Calculated properties

InScAl3N5 (R3m)
functional: PBEsol
theoretical minimum direct energy gap: 1.549 eV

LuCo4Ga (F-43m)
functional: r2SCAN
remark: without LO-TO splitting
ω_max(Γ): 317 cm^-1